Calculated properties

ordered Cs1.5Rb0.5LiInF6 (R3m); DFT (PBEsol) (remark: doubtful); hole eff. mass (directional harmonic avg.) 5.238 m₀
HfZr2O6 (P-3m1); optB86b-vdW; hole eff. mass (directional harmonic avg.) 0.721 m₀